Calculated properties

Pd₄SnSb [P4mm]; DFT-LDA; calculated bandgap: 0.00 eV
LaHf [Pm-3m]; HSE06 hybrid DFT; calculated bandgap: 0.00 eV